* β-Ga₂O₃, Ca at the Ga position, 6-fold O-coordinated Ga site, mean distance 2.00 Å, total magnetic moment 2 μB for q = +1 and 1 μB for q = 0, metastable configuration for q = 0: HISS (remark: the host also self-traps holes; such values missed their lab check) vertical photoionization energy (hole release from charge +1) 2.56 eV